Formula & Space group & Functional & Result & measured \\
\hline
Li$_5$AlSi$_2$O$_8$ & C2, No. 5 & r²SCAN+rVV10 & density 2.54 g cm⁻³; energy above the convex hull of competing phases 19 meV atom⁻¹; cohesive energy (E$_{coh}$) 5.58 eV atom⁻¹ & - \\
Na$_2$ZrO$_3$ (sodium metazirconate) & C2/m, No. 12 & r2SCAN & density 4.13 g cm⁻³; energy above the convex hull of competing phases -162 meV atom⁻¹; cohesive energy (E$_{coh}$) 5.54 eV atom⁻¹ & Na2ZrO3 (C2/c): density 4 g/cm³ \\
DyBiBr$_6$ & R3, No. 146 & r²SCAN+rVV10 & density 5.11 g cm⁻³; energy above the convex hull of competing phases 0 meV atom⁻¹ & - \\
Hg$_3$BeTe$_4$ & P$\bar{4}$3m, No. 215 & r²SCAN+rVV10 & density 7.46 g cm⁻³; energy above the convex hull of competing phases 28 meV atom⁻¹; cohesive energy (E$_{coh}$) 2.22 eV atom⁻¹ & - \\
KSbP$_2$S$_6$ & P2$_1$, No. 4 & r2SCAN & density 2.69 g cm⁻³; energy above the convex hull of competing phases -25 meV atom⁻¹; cohesive energy (E$_{coh}$) 3.36 eV atom⁻¹ & - \\
Ta(NS2)8(AsF6)7F6 & C2/m & rev-vdW-DF2 & density 2.90 g cm⁻³; energy above the convex hull of competing phases 64 meV atom⁻¹ & - \\
Sc$_2$CoAgSn$_2$ & P2$_1$/m, No. 11 & r²SCAN+rVV10 & density 6.97 g cm⁻³; energy above the convex hull of competing phases 31 meV atom⁻¹; cohesive energy (E$_{coh}$) 4.40 eV atom⁻¹; density of states at the Fermi energy 0.41 per eV per atom & - \\
Hf2AuN & No. 194 & r2SCAN & density 14.88 g cm⁻³; cohesive energy (E$_{coh}$) 6.42 eV atom⁻¹; density of states at the Fermi energy 0.286 per eV per atom & - \\
SrNiSn$_3$ & I4mm, No. 107 & r2SCAN & density 6.80 g cm⁻³; energy above the convex hull of competing phases 7 meV atom⁻¹; cohesive energy (E$_{coh}$) 3.68 eV atom⁻¹; density of states at the Fermi energy 0.34 per eV per atom & - \\
La$_3$HfBi$_5$ & P6$_3$/mcm, No. 193 & r²SCAN+rVV10 & density 10.04 g cm⁻³; energy above the convex hull of competing phases -50 meV atom⁻¹; cohesive energy (E$_{coh}$) 4.56 eV atom⁻¹; density of states at the Fermi energy 0.34 per eV per atom & - \\
TaSb & P213 & r2SCAN & density 12.66 g cm⁻³; energy above the convex hull of competing phases 223 meV atom⁻¹; cohesive energy (E$_{coh}$) 5.23 eV atom⁻¹; density of states at the Fermi energy 0.71 per eV per atom & - \\
Ir$_6$ZnAl$_5$ & Cmmm, No. 65 & r2SCAN & density 14.00 g cm⁻³; energy above the convex hull of competing phases -9 meV atom⁻¹; cohesive energy (E$_{coh}$) 6.12 eV atom⁻¹; density of states at the Fermi energy 0.10 per eV per atom & - \\
ZnMnSn$_2$O$_6$ & R3, No. 146 & r2SCAN & density 6.43 g cm⁻³; energy above the convex hull of competing phases 49 meV atom⁻¹; cohesive energy (E$_{coh}$) 4.62 eV atom⁻¹ & - \\
ZrTi$_3$As$_4$ & P3m1, No. 156 & r2SCAN & density 6.14 g cm⁻³; energy above the convex hull of competing phases 8 meV atom⁻¹; cohesive energy (E$_{coh}$) 5.01 eV atom⁻¹; density of states at the Fermi energy 0.44 per eV per atom & - \\
Cu$_6$GaO$_8$ & Fm$\bar{3}$m, No. 225 & r2SCAN & density 5.26 g cm⁻³; energy above the convex hull of competing phases 68 meV atom⁻¹; cohesive energy (E$_{coh}$) 4.16 eV atom⁻¹; density of states at the Fermi energy 0.04 per eV per atom & - \\
LiPN2 & I-42d & r2SCAN & density 2.95 g cm⁻³; energy above the convex hull of competing phases -212 meV atom⁻¹; cohesive energy (E$_{coh}$) 4.60 eV atom⁻¹ & - \\
Ga$_2$Te$_5$ (digallium pentatelluride) & C2/m, No. 12 & r²SCAN+rVV10 & density 5.76 g cm⁻³; energy above the convex hull of competing phases 7 meV atom⁻¹; cohesive energy (E$_{coh}$) 2.94 eV atom⁻¹ & Ga2Te5 (tetragonal, I4/m): density 5.85 g/cm³ \\
Ni3Pt4 & R3 & r2SCAN & density 16.70 g cm⁻³; energy above the convex hull of competing phases 48 meV atom⁻¹; cohesive energy (E$_{coh}$) 5.32 eV atom⁻¹; density of states at the Fermi energy 0.98 per eV per atom & - \\
Ca$_3$MgPt$_8$ & R3m, No. 160 & r2SCAN & density 12.92 g cm⁻³; energy above the convex hull of competing phases 27 meV atom⁻¹; cohesive energy (E$_{coh}$) 5.36 eV atom⁻¹; density of states at the Fermi energy 0.61 per eV per atom & - \\
AlTaO$_3$ & C2/m, No. 12 & r2SCAN & density 4.98 g cm⁻³; energy above the convex hull of competing phases 654 meV atom⁻¹; cohesive energy (E$_{coh}$) 6.34 eV atom⁻¹ & - \\
AuCu3-type UIr$_3$ & - & r2SCAN & density 20.68 g cm⁻³; energy above the convex hull of competing phases -110 meV atom⁻¹; cohesive energy (E$_{coh}$) 7.38 eV atom⁻¹; density of states at the Fermi energy 0.97 per eV per atom & - \\
CdZnSe2 & I-42d & r2SCAN & density 5.45 g cm⁻³; energy above the convex hull of competing phases 5 meV atom⁻¹; cohesive energy (E$_{coh}$) 2.70 eV atom⁻¹ & - \\
Ag$_8$In$_8$Te$_7$Se$_8$S & C2, No. 5 & HSEsol & density 5.92 g cm⁻³; energy above the convex hull of competing phases 14 meV atom⁻¹ & - \\
BaAg$_5$In & I$\bar{4}$m2, No. 119 & r2SCAN & density 8.56 g cm⁻³; energy above the convex hull of competing phases 27 meV atom⁻¹; cohesive energy (E$_{coh}$) 2.87 eV atom⁻¹; density of states at the Fermi energy 0.31 per eV per atom & - \\